DFT results

Within hybrid DFT (HSE06), a Sn substitutional on As in CuAu-I Ga0.5Al0.5As (an ordered alloy, with the pure elements as reservoirs) (remark: a lower state may be missing; not checked against measurements) is found to have a defect formation energy at mid-gap of 2.16 eV, a stable charge state q at midgap EF of -1 e, an E_f(q = 0, EF = E_VBM) of 2.57 eV and an E_f(q = -1, EF = E_VBM) of 3.08 eV. The Al interstitial in 2H-MoS2 (P63/mmc) (with the pure elements as reservoirs) was studied in hybrid DFT (HSE06) (remark: a lower state may be missing; not checked against measurements), where its defect formation energy at mid-gap equals 1.51 eV, its stable charge state q at midgap EF equals 1 e, its E_f(q = +3, EF = E_VBM) equals 0.21 eV, its E_f(q = +2, EF = E_VBM) equals 0.35 eV and its E_f(q = +1, EF = E_VBM) equals 0.79 eV. Within r2SCAN with HSE06 band edges, Bi on Ge's site in zinc-blende GeSi (F-43m) (with the pure elements as reservoirs) (remark: not checked against measurements) is found to have a defect formation energy at mid-gap of 1.54 eV and a stable charge state q at midgap EF of 1 e. A Hf substitutional on W in WO3 (P21/c) (with the pure elements as reservoirs) was studied in rev-vdW-DF2 with HSE06 band edges (remark: not checked against measurements), where its defect formation energy at mid-gap equals -0.26 eV and its stable charge state q at midgap EF equals -2 e. Within hybrid DFT (HSE06), a Ge substitutional on Al in ordered Ga0.125Al0.875N (Cm) (an ordered alloy, on the 4b site with 4 N neighbours at a mean 1.89 Å, with the pure elements as reservoirs) (remark: not checked against measurements) is found to have a defect formation energy at mid-gap of 2.79 eV, a stable charge state q at midgap EF of 1 e and an E_f(q = +1, EF = E_VBM) of 0.18 eV. Within r2SCAN with HSE06 band edges, N on O's site in beta-Ga2O3 (C2/m) (on the 4i site with 3 Ga neighbours at a mean 1.87 Å, with the pure elements as reservoirs) (remark: not checked against measurements) is found to have a defect formation energy at mid-gap of 4.35 eV and a stable charge state q at midgap EF of 0.00 e. Within rev-vdW-DF2 with HSE06 band edges, a C substitutional on B in hexagonal BN (with the pure elements as reservoirs) (remark: not checked against measurements) is found to have a defect formation energy at mid-gap of 3.56 eV and a stable charge state q at midgap EF of 1 e. A Ni substitutional on Ba in tetragonal perovskite BaTiO3 (with the pure elements as reservoirs) was studied in hybrid DFT (HSE06) (remark: the perfect host is probably unstable at 0 K; a hybrid suits this metal reservoir poorly; not checked against measurements), where its defect formation energy at mid-gap equals 4.93 eV, its stable charge state q at midgap EF equals 0.00 e, its E_f(q = +1, EF = E_VBM) equals 3.64 eV, its E_f(q = 0, EF = E_VBM) equals 4.93 eV and its E_f(q = -1, EF = E_VBM) equals 7.99 eV. A Gd substitutional on In in ZnInGaO4 (R3m) (with the pure elements as reservoirs) was studied in r2SCAN with HSE06 band edges (remark: the guest's 4f shell is frozen; not checked against measurements), where its defect formation energy at mid-gap equals -4.22 eV and its stable charge state q at midgap EF equals 0.00 e. Within r2SCAN with HSE06 band edges, a Ga substitutional on In in ordered In0.125Al0.875N (Cm) (an ordered alloy, with the pure elements as reservoirs) (remark: not checked against measurements) is found to have a defect formation energy at mid-gap of -1.82 eV and a stable charge state q at midgap EF of 0.00 e. Within hybrid DFT (HSE06), interstitial Zn in FeSi-type RuSi (P213) (with the pure elements as reservoirs) (remark: an unsure finite-size correction; a lower state may be missing; not checked against measurements) is found to have a defect formation energy at mid-gap of 4.88 eV, a stable charge state q at midgap EF of 1 e, an E_f(q = +2, EF = E_VBM) of 4.13 eV, an E_f(q = +1, EF = E_VBM) of 4.50 eV and an E_f(q = 0, EF = E_VBM) of 4.95 eV. Within r2SCAN with HSE06 band edges, a S substitutional on O in sinoite (Si2ON2) (with the pure elements as reservoirs) (remark: not converged with the cell's size; not checked against measurements) is found to have a defect formation energy at mid-gap of 4.15 eV and a stable charge state q at midgap EF of 0.00 e. Within rev-vdW-DF2 with HSE06 band edges, the As interstitial in ordered Hf0.5Zr0.5O2 (P-1) (an ordered alloy, with the pure elements as reservoirs) (remark: a lower state may be missing; not checked against measurements) is found to have a defect formation energy at mid-gap of 4.18 eV and a stable charge state q at midgap EF of 1 e. The Mn interstitial in beta-Si3N4 (with the pure elements as reservoirs) was studied in rev-vdW-DF2 with HSE06 band edges (remark: a lower state may be missing; not checked against measurements), where its defect formation energy at mid-gap equals 3.72 eV and its stable charge state q at midgap EF equals 1 e. Interstitial Ti in α-SnO (P4/nmm) (with the pure elements as reservoirs) was studied in rev-vdW-DF2 with HSE06 band edges (remark: an unsure finite-size correction; a lower state may be missing; not checked against measurements), where its defect formation energy at mid-gap equals 0.39 eV and its stable charge state q at midgap EF equals 1 e. A Re substitutional on Zr in tetragonal ZrO2 (with the pure elements as reservoirs) was studied in hybrid DFT (HSE06) (remark: a hybrid suits this metal reservoir poorly; not checked against measurements), where its defect formation energy at mid-gap equals 7.38 eV, its stable charge state q at midgap EF equals 1 e, its E_f(q = +3, EF = E_VBM) equals -0.58 eV, its E_f(q = +2, EF = E_VBM) equals 1.69 eV, its E_f(q = +1, EF = E_VBM) equals 4.51 eV and its E_f(q = 0, EF = E_VBM) equals 8.40 eV.